Computed values

## Sc3In2YN6 (space group P2/m)
DFT (r2SCAN) results
mass density: 5.971 g/cm3
mean nearest-neighbor separation: 2.292 angstrom
a-axis length: 5.697 angstrom
cell length b: 3.281 angstrom
cell length c: 7.998 angstrom
conventional unit cell angle β: 90.68 degrees